Simulation summary

ωB97M-V without VV10//ωB97X-D3(BJ) predicts that gaseous NiF3 (name: nickel trifluoride) has a dipole moment of 0.28 D.
r²SCAN on r²SCAN+rVV10 geometries gives a surface O atom (bonded to Si, and to Al of the adsorbate; 0.1 Å below the adsorbate-free surface's top heavy atom) beside reacted AlEt3 (split into C4H10Al (on O) and C2H5 (on Si)) on non-crystalline SiO₂ carrying 4.1 OH per nm² of surface (coverage 0.69 × 10¹⁴ cm⁻²) (remark: one small patch, and a learned potential made the glass; the surface is metastable, as it has a lower form; other products may be lower) a Bader charge of O (ground state) of -1.63 e and a Bader charge of O (with the core hole, counting its charge) of -0.90 e.
a collision-limit estimate on ωB97M(2)//PBE0-D3(BJ) with Lindemann falloff gives the gas-phase reaction PtO2 → PtO + O (remark: not checked against measurements) a log10 of an upper bound on the rate constant in s⁻¹ (300 °C, in 100 Pa of N2) of -34.8.
hybrid DFT (HSE06) gives interstitial carbon in β-Si₃N₄ (charge +3, spin 1/2, about Cs symmetry, nucleus: Si with 4 N at 1.72 to 1.75 Å, 4.32 Å from the atom with the most spin) (remark: the isotropic part lacks core polarization) an isotropic ²⁹Si hyperfine coupling a of -14.0 MHz and an axial ²⁹Si hyperfine coupling b (A∥ = a + 2b) of -1.61 MHz.
PBE0-D3(BJ) predicts that the gas-phase reaction SiH3(NEtMe) → SiH2 + HNEtMe (remark: not checked against measurements) has a reaction enthalpy at 298 K of 277.9 kJ/mol and a reaction entropy at 298 K and 1 bar of 155 J/(mol K).
unimolecular rate theory on PBE0-D3(BJ) predicts that gaseous CH3CH(CH3)NCHCHNC(CH2)CH3 (10 Pa in 100 Pa of N2) (remark: the same calculation in ωB97M-V missed its lab check on main-group rates; faster routes may be missing) has a log10 of an upper bound on the total one-step unimolecular decomposition rate in s⁻¹ (100 °C) of -19.3, a log10 of an upper bound on the total one-step unimolecular decomposition rate in s⁻¹ (200 °C) of -11.2, a log10 of an upper bound on the total one-step unimolecular decomposition rate in s⁻¹ (300 °C) of -5.9, a log10 of an upper bound on the total one-step unimolecular decomposition rate in s⁻¹ (400 °C) of -2.2 and a temperature at which an upper bound on the total one-step unimolecular decomposition rate reaches 0.01 s⁻¹ of 405 °C.
scalar-relativistic Hartree-Fock predicts that an isolated Ta⁰–Ta⁰ atom pair (lowest electronic state found, relative to the separated-atom limit) (remark: not checked against measurements) has an interaction energy (0.4 Å apart) of 10111.7 eV, an interaction energy (0.45 Å apart) of 7052.7 eV, an interaction energy (0.5 Å apart) of 4959.2 eV, an interaction energy (0.6 Å apart) of 2517.2 eV, an interaction energy (0.7 Å apart) of 1344.8 eV and an interaction energy (0.8 Å apart) of 757.4 eV.
r²SCAN+rVV10 gives one NH3 molecule in hydrogenated amorphous silicon nitride (SiN:H) with 20% H (modelled as Si44N62H26) (at one cell's lowest site, centred 2.23 Å from the nearest atom of the undisturbed glass, closest contact N to H 2.13 Å, at rest) (remark: the glass is a bond-switching model; for the intact gas, which may also react with the glass) a harmonic wavenumber of the guest with the glass held still (7th highest mode) of 430 cm-1, a harmonic wavenumber of the guest with the glass held still (8th highest mode) of 310 cm-1, a harmonic wavenumber of the guest with the glass held still (9th highest mode) of 180 cm-1, a harmonic wavenumber of the guest with the glass held still (10th highest mode) of 150 cm-1, a harmonic wavenumber of the guest with the glass held still (11th highest mode) of 110 cm-1 and a harmonic wavenumber of the guest with the glass held still (12th highest mode) of 80 cm-1.
HSE06 on r²SCAN geometries gives an O atom (bonded to 1 In and 2 Ga; to 2 In and 2 Ga without the defect; 2.13 Å from the defect) at an O vacancy (charge +2; the missing O was bonded to 2 In and 1 Ga; nearest metals In at 2.2 Å, Ga at 2.3 Å, In at 2.6 Å, In at 3.0 Å and Ga at 3.4 Å) in amorphous In-Ga-Zn oxide (In:Ga:Zn = 3:2:1) (remark: such values missed their lab check; a learned potential made the glass) a quadrupole coupling C_Q of ¹⁷O of 5.06 MHz.
ωB97M-V//ωB97X-D3(BJ) gives gaseous TaI3 (name: tantalum triiodide) (remark: the singlet is spin-contaminated, so the true gap may differ much; a ground state's spin is unsure) an electronic energy of the singlet relative to the triplet of 0.11 eV.
rev-vdW-DF2//r²SCAN+rVV10 gives the reaction HfI4 → HfI3* + I* on bare (110) face of tungsten (1.13 nm² supercell) (remark: not checked against measurements; other bonds change too) a reaction energy (from the separated reactants to the adsorbed products) of -4.94 eV.
ωB97X-D3(BJ) gives gaseous PCl5⁺ (doublet, in loosely held pieces, cation of: phosphorus pentachloride) a shortest P-Cl distance of 1.940 Å.
DFT (r2SCAN) predicts that C on F's site in rutile MgF2 (P42/mnm) (remark: this charge state isn't settled) has a distance from the C atom to its nearest neighbour, F (charge +5) of 1.30 Å, a displacement of the C atom from the lattice site (charge +5) of 1.98 Å, a distance from the C atom to its nearest neighbour, F (charge +3) of 1.33 Å, a displacement of the C atom from the lattice site (charge +3) of 1.42 Å, a distance from the C atom to its nearest neighbour, Mg (charge -2) of 2.07 Å and a displacement of the C atom from the lattice site (charge -2) of 0.91 Å.
DFT (r2SCAN) gives Ga-doped, O-deficient tetragonal ZrO₂ (P42/nmc) with Ga on 6.25% of cation sites and compensating vacancies on 1.56% of O sites (polar-phase (001) in-plane lattice, ε_∥ = 0%, this phase in its lowest-energy epitaxial orientation, single quasirandom Zr₃₀Ga₂O₆₃ supercell) (remark: not checked against measurements) a shortest edge of the pseudocubic cell of 5.062 Å, a middle edge of the pseudocubic cell of 5.081 Å and a longest edge of the pseudocubic cell of 5.281 Å.
r²SCAN + Boltzmann transport with electron-phonon scattering predicts that Pt5AgSi (P4/mmm) (remark: this method missed its lab check) has a phonon-limited resistivity at 295 K (along a) of 12.5 μΩ cm, a phonon-limited resistivity at 295 K (along c) of 14.9 μΩ cm, a phonon-limited resistivity at 295 K (from the conductivity's mean over directions) of 13.2 μΩ cm and an electron mean free path at 295 K, as ρλ over the phonon-limited resistivity of 6.33 nm.
PBEsol on r²SCAN+rVV10 geometries predicts that a free-standing (011) film of 8 cation layers cut from monoclinic (P21/c) ZrO2 (at +3% biaxial strain, bare) (remark: not checked against measurements) has a surface energy (mean of both faces, relative to the equally strained crystal) of 1.37 J/m2, an energy relative to the bulk monoclinic (P21/c) phase without strain of 488.9 meV per cation, an energy of the equally strained crystal that it was cut from relative to the bulk monoclinic (P21/c) phase without strain of 60.1 meV per cation and a magnitude of the difference between its faces' vacuum levels of 0.00 eV.